Computed values

| Compound | Symmetry | Case | Method | Remark | Result |
|---|---|---|---|---|---|
| indium arsenide (110) [F-43m] on palladium diselenide (001) [Pbca] | - | - | r²SCAN+rVV10 with HSE06 band edges | this method missed its lab check | valence band offset (InAs relative to PdSe2) -0.06 eV; conduction band offset (InAs relative to PdSe2) -0.38 eV |
| WRh2Pt2 | C2/m, monoclinic | - | DFT (r2SCAN) | - | asymmetry parameter of the electric field gradient at W 0.06; Vzz at the Pt nucleus -3.95 ×10²¹ V/m²; asymmetry parameter of the electric field gradient at Pt 0.10 |
| MnNiPdAu | I-4m2 | 197Au Mössbauer spectrum | DFT (r2SCAN) | - | nuclear quadrupole splitting of Au 0.56 mm/s; Vzz at the Au nucleus 5.24 ×10²¹ V/m²; asymmetry parameter of the electric field gradient at Au 0.00 |
| Y4RhBr5 | C2/m, monoclinic | - | r²SCAN+rVV10 | - | Y–Rh nearest-neighbor distance 2.66 angstrom; Y–Br nearest-neighbor distance 2.90 angstrom |
| Mg2Pd5Au | I4/mmm | - | DFT (r2SCAN) | - | Vzz at the Au nucleus -13.9 ×10²¹ V/m²; asymmetry parameter of the electric field gradient at Au 0.00 |
| La4Mg | I4/mmm, tetragonal | - | DFT (r2SCAN) | - | Vzz at the Mg nucleus -0.30 ×10²¹ V/m²; magnitude of the Mg quadrupole coupling constant 1.42 MHz; highest NQR transition frequency for Mg 0.427 MHz |
| V3OF11 | P1 | - | r²SCAN+U+rVV10 | - | hull distance 13 meV atom⁻¹ |
| MnVSe3 | P2_1/m, monoclinic | - | DFT (r2SCAN) | - | μ0M 0.68 T; spin polarization at the Fermi level 100 % |